Calculated properties

According to GGA-PBEsol, polar orthorhombic (Pca21) ZrO2 with Ge on 6.25% of the cation sites, with the dopants filling adjacent cation planes in turn, normal to the polar phase's b axis (stress-free, Zr30Ge2O64 cell, single domain, axis 1 the long one and 3 along the polarization as counted from fluorite) (remark: not checked against measurements) has a C11 of 315 GPa, a C22 of 371 GPa, a C33 of 372 GPa, a C23 of 129 GPa, a C13 of 105 GPa and a C12 of 132 GPa.

According to DFT-LDA, AlN (wurtzite), Mg content 8.33% and Si content 8.33% of cation sites ((0001) film, 0% epitaxial strain, one Al₄₀Mg₄Si₄N₄₈ SQS supercell, single-domain state) (remark: not checked against measurements) has a C11 of 380 GPa, a C12 of 140 GPa, a C13 of 111 GPa, a C33 of 349 GPa and a C44 of 111 GPa.

At the r²SCAN+rVV10 level, polar orthorhombic (Pca21) Hf₀.₅Zr₀.₅O₂ with Ga on 12.5% of the cation sites and compensating vacancies on 3.12% of the O sites ((001)-oriented film, ε = 0% (biaxial), one Hf₁₄Zr₁₄Ga₄O₆₂ special quasirandom structure, monodomain, x1 along the long cell axis, x3 along P referenced to fluorite) (remark: not checked against measurements) shows a C11 of 319 GPa, a C22 of 367 GPa, a C33 of 372 GPa, a C23 of 128 GPa, a C13 of 97 GPa and a C12 of 125 GPa.

According to r²SCAN+rVV10, Ca-doped wurtzite ZnO with Ca on 4.17% of cation sites (σ = 0, monodomain, single SQS configuration, Zn₄₆Ca₂O₄₈) (remark: not checked against measurements) has a C11 of 205 GPa, a C12 of 131 GPa, a C13 of 117 GPa, a C33 of 205 GPa and a C44 of 36 GPa.

At the r²SCAN level, Pca2_1 Hf₀.₅Zr₀.₅O₂:(Al,Ge) with 6.25% Al and 3.12% Ge on the cation sublattice and 1.56% charge-compensating V_O on the O sublattice (cell and ions relaxed to zero stress, single Zr₁₅Hf₁₄Al₂GeO₆₃ SQS cell, single-domain state, 1 along the long axis, 3 along P measured from the fluorite phase) (remark: not checked against measurements) shows a C11 of 278 GPa, a C22 of 387 GPa, a C33 of 393 GPa, a C23 of 134 GPa, a C13 of 82 GPa and a C12 of 115 GPa.

At the r²SCAN+rVV10 level, Ga,F-codoped polar orthorhombic ZrO₂ (Pca2₁) with Ga on 12.5% of cation sites and F on 6.25% of anion sites (cell and ions relaxed to zero stress, single Zr₂₈Ga₄O₆₀F₄ SQS cell, single-domain state, 1 along the long axis, 3 along P measured from the fluorite phase) (remark: not checked against measurements) shows a C11 of 296 GPa, a C22 of 355 GPa, a C33 of 370 GPa, a C23 of 128 GPa, a C13 of 88 GPa and a C12 of 112 GPa.

According to GGA-PBEsol, GaN (wurtzite), Mg content 4.17% and Hf content 4.17% of cation sites (σ = 0, monodomain, single SQS configuration, Ga₄₄Mg₂Hf₂N₄₈) (remark: not checked against measurements) has a C11 of 323 GPa, a C12 of 128 GPa, a C13 of 99 GPa, a C33 of 344 GPa and a C44 of 86 GPa.

According to r²SCAN+rVV10, La- and Nb-codoped o-ZrO₂ (Pca2₁), La at 3.12% and Nb at 3.12% of the cation sublattice (cell and ions relaxed to zero stress, single Zr₃₀LaNbO₆₄ SQS cell, single-domain state, 1 along the long axis, 3 along P measured from the fluorite phase) (remark: not checked against measurements) has a C11 of 351 GPa, a C22 of 378 GPa, a C33 of 359 GPa, a C23 of 125 GPa, a C13 of 103 GPa and a C12 of 138 GPa.

According to HSE, Mg-doped wurtzite ZnO with Mg on 25% of cation sites (σ = 0, monodomain, single SQS configuration, Zn₃₆Mg₁₂O₄₈) (remark: not checked against measurements) has a C11 of 210 GPa, a C12 of 116 GPa, a C13 of 101 GPa, a C33 of 204 GPa and a C44 of 46 GPa.

At the HSE level, Y- and Ta-codoped o-Hf₀.₅Zr₀.₅O₂ (Pca2₁), Y at 12.5% and Ta at 12.5% of the cation sublattice (cell and ions relaxed to zero stress, single Hf₁₂Zr₁₂Y₄Ta₄O₆₄ SQS cell, single-domain state, 1 along the long axis, 3 along P measured from the fluorite phase) (remark: not checked against measurements) shows a C11 of 313 GPa, a C22 of 390 GPa, a C33 of 381 GPa, a C23 of 125 GPa, a C13 of 87 GPa and a C12 of 120 GPa.

At the r²SCAN+rVV10 level, In-doped wurtzite GaN with In on 8.33% of cation sites ((0001) film, -3% epitaxial strain, one Ga₄₄In₄N₄₈ SQS supercell, single-domain state) (remark: not checked against measurements) shows a C11 of 395 GPa, a C12 of 179 GPa, a C13 of 114 GPa, a C33 of 449 GPa and a C44 of 84 GPa.

According to GGA-PBEsol, polar orthorhombic (Pca21) Hf₀.₅Zr₀.₅O₂ with Gd on 12.5% of the cation sites and compensating vacancies on 3.12% of the O sites (cell and ions relaxed to zero stress, single Hf₁₄Zr₁₄Gd₄O₆₂ SQS cell, single-domain state, 1 along the long axis, 3 along P measured from the fluorite phase) (remark: not checked against measurements) has a C11 of 315 GPa, a C22 of 362 GPa, a C33 of 365 GPa, a C23 of 129 GPa, a C13 of 114 GPa and a C12 of 140 GPa.